Calculated properties

DD-PBE0 on HSE06 geometries run on hafnia (HfO₂) [Pca2₁, #29], point defect Y_Hf, q = 0, S = 1/2, approximately C1 symmetry (remark: a lower, rearranged state exists; the defect's images may have set the spin's place; the electron may be partly the host's own) finished: net unpaired spin on all hafnium atoms combined = -0.04 electrons, net unpaired spin on all oxygen atoms combined = 1.04 electrons, net unpaired spin on all yttrium atoms combined = 0.00 electrons
r2SCAN + one-dimensional multiphonon theory with HSE06 coupling run on wurtzite AlN [P63mc], Be on Al's site next to interstitial H, net spin 1 μB at charge -1 and 0 μB at charge -2 (remark: one charge is never the lowest (negative U); the pair isn't bound at some charges; such values missed their lab check badly, and real capture can be far faster) finished: electron trapping cross-section at room temperature, direct multiphonon mechanism, trap charge -1 before capture = 5e-18 cm²
rev-vdW-DF2//r2SCAN+rVV10 run on ScF₃(100) (5-fold-coordinated site), reaction Sc(NMe2)2* + F* + HNMe2(g) → Sc(NMe2)3* + HF(g) at a top Sc atom (originally bonded to 5 F), lateral cell area of 1.62 nm² (remark: not checked against measurements; a state may be metastable; includes a rearrangement of the surface) finished: ligand uptake energy (negative = exothermic) = 1.48 eV
r2SCAN on r2SCAN+rVV10 geometries run on bare Ge(100) p(2×2) surface with tilted dimers, C atom (bonded to 3 H and N; one of 6 alike) of intact adsorbed HfCp(NMe2)3, coverage 0.78 × 10¹⁴ cm⁻² (remark: partly dissociated, with a bond stretched by over 18%) finished: initial-state Bader charge of C (no core hole) = 0.34 e, final-state Bader charge of C, including the core-hole charge = -0.78 e, change in adsorbate Bader electron population from the ground state to the core-hole state (overestimates electron transfer) = 0.19, range of initial-state C 1s core-level shifts among like atoms (max − min) = 0.58 eV
HSE06 on r2SCAN geometries run on amorphous In-Ga oxide (In:Ga = 1:5), O atom (bonded to 1 In and 2 Ga; 3.03 Å from the defect) at an O vacancy (charge 0; the missing O was bonded to 1 In and 2 Ga; nearest metals In at 1.4 Å, Ga at 1.5 Å, Ga at 2.5 Å, In at 3.4 Å and Ga at 3.6 Å) (remark: such values missed their lab check; a learned potential made the glass) finished: nuclear quadrupole coupling constant C_Q of ¹⁷O = 6.19 MHz
HSE06 run on beta-gallium(III) oxide [C2/m, #12], Li_Ga–Si_Ga pair, charge 0, spin 1/2, on the Ga site with 4 O at a mean 1.84 Å and the Ga site with 4 O at a mean 1.84 Å, about C1 symmetry, nucleus: Ga with 4 O at 1.83 to 1.86 Å, 3.3 Å from the atom with the most spin finished: e²qQ/h for ⁶⁹Ga = 16.5 MHz, nuclear quadrupole coupling asymmetry η = 0.67, site spin magnetisation (Voronoi-cell integration) = -0.002 electrons, integrated s spin density inside the atomic PAW sphere = -0.001 electrons, atomic p spin population ρp (PAW sphere) = -0.001 electrons, d-orbital spin population in the atom's PAW sphere = 0.001 electrons
DD-PBE0 on HSE06 geometries run on alpha-quartz silicon dioxide [P3₂21, #154], Hf_Si–Hf_Si pair, charge -1, spin 1/2, about C1 symmetry, nucleus: O with 1 Si at 1.59 Å and 1 Hf at 1.96 Å, 4.62 Å from the atom with the most spin finished: isotropic hyperfine parameter a for ¹⁷O = -21.8 MHz, ¹⁷O dipolar hyperfine coupling T (A∥ = a_iso + 2T) = -3.08 MHz, ¹⁷O quadrupole coupling constant = -2.91 MHz, site spin magnetisation (Voronoi-cell integration) = 0.019 electrons
r2SCAN+rVV10//rev-vdW-DF2 run on reaction AlH(CH3)2* → AlH(CH3)* + CH3* on Al-terminated γ-TiAl(110) precovered with 7.3 I per nm², simulation cell of 1.37 nm² in the surface plane (remark: the same calculation in rev-vdW-DF2 missed its lab check on clean surfaces' barriers; the surface itself rearranges; the layer rearranges into a lower form than its reference; an adsorbed state may be short-lived; the layer has a lower arrangement that the search missed; the barrier may be too high, as the path starts above the reactants' lowest state; counts from the reactant's rearranged layer; the top may be too high, as its layer is in a higher form than the reactant's; the search may have missed a lower arrangement of the layer; may include a further rebuilding of the surface; no saddle was found on the path; the slab's lower magnetic state isn't used) finished: peak energy of the proposed reaction pathway with respect to the adsorbed reactant = 0.94 eV
HSE06 at r2SCAN's lattice run on zincblende gallium(III) arsenide, N_As–Si_Ga pair, charge -1, Cs symmetry, local vibrational mode: the 3rd highest of 5 finished: harmonic vibrational frequency (64-site supercell, single k-point) = 349 cm-1
ωB97X-D3(BJ) run on the transition state of the gas-phase ligand exchange Ir(EtCp)(cod) + AlH3 → IrH(cod) + AlH2(EtCp), singlet path, step 1 of 2; cod: 1,5-cyclooctadiene finished: r(Al–C) for the bond made in the reaction = 2.29 Å, MBO of the Al–C bond that forms in the reaction = 0.42
HSE06 on r2SCAN geometries run on amorphous In-Zn oxide (In:Zn = 5:1), In atom (bonded to 6 O; 2.62 Å from the defect) at an O vacancy holding two H (charge +2; as one H on metal and a hydroxyl; the missing O was bonded to 2 In and 1 Zn; nearest metals Zn at 1.9 Å, In at 2.3 Å, In at 2.5 Å, Zn at 2.7 Å and In at 3.4 Å) (remark: such values missed their lab check, which had only other elements; a learned potential made the glass) finished: ¹¹⁵In quadrupolar coupling constant C_Q = -337 MHz
HSE06 ΔSCF on r2SCAN geometries run on amorphous multicomponent oxide with In, Ga and Zn cations in a mole ratio of 4:1:1, metal with a share of the trapped electrons at interstitial H (charge -1; with two electrons trapped on metals) (remark: not checked against measurements; a learned potential made the glass; without the cell's charged background, about 0.2 eV higher per unit of positive charge; most sites may ionize in a larger cell; some sites include a lasting rearrangement of the glass; most sites are probably less stable than at charge +1) finished: mean Zn 2p core-level binding-energy shift over 4 Zn sites (relative to the Zn mean in the defect-free film) = -0.31 eV, Zn 2p CLS (min. of 4 Zn sites, site BE minus average Zn BE in the defect-free film) = -0.51 eV, Zn 2p BE shift vs. the defect-free film's Zn mean (highest of 4 sites occupied by Zn) = -0.11 eV
PBEsol with a finer k-mesh on r2SCAN+rVV10 geometries run on polar Pca2_1 ZrO₂(001) slab between the (110) faces of two molybdenum electrodes shorted together, 8 cation planes thick, bcc Mo strained to fit the film, abrupt single-domain model, polarization counted from cubic fluorite, with 1 O added for each outermost cation at its top interface, polarized away from the top interface (remark: the same calculation in HSE06 missed its lab check) finished: electron Schottky barrier height with polarization pointing away from the interface = 1.38 eV, φBn at the interface where P points from the film into the electrode = 1.19 eV, hole barrier height for polarization directed away from the interface = 2.46 eV, EF − EV at the interface that the polarisation points towards = 2.65 eV
PBEsol ΔSCF on r2SCAN+rVV10 geometries run on bare Cu₂O(111) surface, C atom (bonded to H, 2 C and Ru, and to Cu of the surface; one of 2 alike) of intact adsorbed Ru(EtCp)2, coverage 0.81 × 10¹⁴ cm⁻² (remark: its lab check passed, but had no case like this; another termination may be more stable; the surface is metastable, as it has a lower form) finished: C 1s BE (vs. E_vac of the adsorbate-free surface, one-point calibration to experiment) = 290.24 eV
r²SCAN run on amorphous Ga-Zn-O with Ga:Zn = 1:2, O atom (bonded to 4 Zn; 3.40 Å from the defect) at an O vacancy with one H 3.8 Å away (charge -1; as H on metal; the missing O was bonded to 2 Ga and 1 Zn; the metals nearest to the vacant site are Zn at 1.7 Å, Ga at 1.8 Å, Zn at 2.1 Å, Zn at 2.4 Å and Zn at 2.8 Å) (remark: such values missed their lab check; a learned potential made the glass; metals trap two of the electrons, and in HSE06 such forms are almost never as stable as charge +1) finished: nuclear quadrupole coupling constant C_Q of ¹⁷O = -2.73 MHz, asymmetry parameter of the nuclear quadrupole interaction = 0.57
r2SCAN+rVV10 run on otherwise bare Si(001)-(2×1), reaction I* + H* → HI(g) (recombinative desorption) at facing atoms of two dimer rows (Si-I and Si-H), 2.36 nm² slab cell (remark: a state with two lone dangling bonds may have a lower, spin-polarized form) finished: ZPE(separated products) − ZPE(initial state) = -0.11 eV
r2SCAN on HSE06 geometries run on sinoite (disilicon dinitride oxide), point defect Ni_Si, charge -1, spin 3/2, about C1 symmetry, nucleus: O with 2 Si at 1.62 to 1.63 Å, 4.33 Å from the atom with the most spin finished: ¹⁷O quadrupole coupling constant = -4.91 MHz, site spin magnetisation (Voronoi-cell integration) = 0.009 electrons
RPBE//rev-vdW-DF2 run on AlH2(EtCp) adsorbed on Al/Ru-terminated RuAl(110) (remark: the same calculation in rev-vdW-DF2 missed its lab check on binding energies; an adsorbate's ring lies on the surface, and has nearly left its metal) finished: G_ads (harmonic), 10 Pa, 200 °C = -0.99 eV, G_ads (harmonic), 10 Pa, 300 °C = -0.67 eV, G_ads (harmonic), 10 Pa, 400 °C = -0.36 eV
r2SCAN molecular dynamics run on gallium(III) nitride (GaN) [P6₃mc, #186], lattice Ga atom given an initial recoil energy, wurtzite, PKA bonded to 4 N, 192-atom supercell at 0 K, recoil along [-0.7 1 -0.3 0.12], 50° from the nearest bond direction, impact parameter 0.8 Å to the Ga atom 3.1 Å ahead (remark: not checked against measurements; from the kinematics of one head-on collision with a free atom) finished: E_min of Xe ions to transfer Ed (any surviving defect) = 37.7 eV, threshold electron energy for any lasting knock-on damage = 660 keV
r²SCAN run on amorphous In-Zn-O with In:Zn = 1:3, O atom (bonded to 2 In and 1 Zn; to 3 In and 1 Zn without the defect; 3.22 Å from the defect) at an O vacancy (charge 0; the missing O was bonded to 2 In and 2 Zn; nearest metals In at 1.5 Å, In at 2.0 Å, Zn at 2.5 Å, Zn at 2.9 Å and Zn at 3.0 Å) (remark: such values missed their lab check; a learned potential made the glass; includes a lasting rearrangement of the glass) finished: nuclear quadrupole coupling constant C_Q of ¹⁷O = 3.69 MHz, asymmetry parameter of the nuclear quadrupole interaction = 0.61
r2SCAN+rVV10 run on Nd-doped wurtzite GaN with Nd on 25% of cation sites, σ = 0, Ga₃₆Nd₁₂N₄₈ SQS (one configuration), homogeneous P reversal, wurtzite → h-BN-like → inverted wurtzite (remark: 4f levels left out) finished: transition-state cell volume normalised by the number of cation sites = 26.56 Å³, c/a ratio at the transition state = 1.437, computed bandgap energy (at the transition state) = 1.2 eV
ωB97X-D3(BJ) run on reaction of MoF₆ with CH₃CH₂OH to form Mo(CH₃CH₂O)F₅ and HF in the gas phase finished: Mo-O bond length in the first product (bond formed by the reaction) = 1.79 Å, MBO of the newly formed Mo–O bond in product 1 = 1.18, Hirshfeld stockholder charge on the first product's molybdenum atom = 1.08 e, distance between the newly bonded H and F atoms in the second product = 0.93 Å, BO_Mayer(H–F) of the new bond in product 2 = 0.97
PBEsol on r2SCAN geometries run on Ti [P63/mmc], Bi migration by the vacancy mechanism, on Ti's site, paired with a vacancy of Ti (remark: the same calculation in r2SCAN missed its lab check on differences between solutes) finished: Ea for diffusion, equilibrium cv = 2.45 eV, diffusion activation energy at constant vacancy concentration = 0.24 eV
HSE06 run on bixbyite indium(III) oxide [Ia3̄, #206], Mg_In–Va_O pair, In sublattice position coordinated by 6 O atoms, mean separation 2.19 Å, total spin magnetization 1 μB (charge state +2), 0 μB (charge state +1), metastable state of the +1 defect (remark: the host also self-traps holes; from an extrapolated curve; such barriers missed their lab check, and real ones can be far lower) finished: Marcus barrier for hole capture in charge state +1 = 0.19 eV